TASK predicts that an atomically thin sheet of ZrPt$_{2}$Se$_{5}$Te (Cm, No. 8) (N = 3 layers) (remark: doubtful) has an electron affinity of 4.19 eV.

TM gives an atomically thin sheet of NaAlP$_{2}$Se$_{6}$ an electron affinity of 3.82 eV.

WC gives a (11$\bar{2}$0) slab of MgCd$_{2}$HgTe$_{4}$ (R3m, No. 160) (6.9 Å thick) an electron affinity of 3.65 eV.

HSE06 gives a (001) slab of CaV$_{2}$O$_{6}$ (C2/c, No. 15) (11.1 Å thick) an electron affinity of 3.71 eV.

HISS+SOC predicts that the (001) surface of In2HfCl2Br4 (C2/m) (11.9 Å film) has an electron affinity of 3.20 eV.

r2SCAN gives a (100) slab of Rb$_{2}$AgVSe$_{4}$ (Fddd, No. 70) (7.4 Å thick) an electron affinity of 4.05 eV.

HSEsol predicts that an atomically thin sheet of In$_{2}$S$_{2}$Se (R$\bar{3}$m, No. 166) (1-layer slab) has an electron affinity of 5.74 eV.

HSE06+D3 gives a sheet of CaFAt (P4/nmm) (3 layers) an electron affinity of 2.34 eV.

HLE16 gives a (11$\bar{2}$0) slab of Zr$_{3}$N$_{4}$ (R$\bar{3}$m, No. 166) (8.5 Å thick) an electron affinity of 2.81 eV.

PBEsol gives a (001) slab of MoSi$_{2}$O$_{6}$ (C2/c, No. 15) (9.7 Å thick) an electron affinity of 6.69 eV.

HISS predicts that a (001) slab of ordered Rb$_{0.8}$K$_{0.2}$F (I4/m, No. 87) (11.1 Å thick) has an electron affinity of 0.42 eV.

LDA gives an atomically thin sheet of SnTeS$_{4}$ (Pmn2$_{1}$, No. 31) (1-layer slab) an electron affinity of 5.27 eV.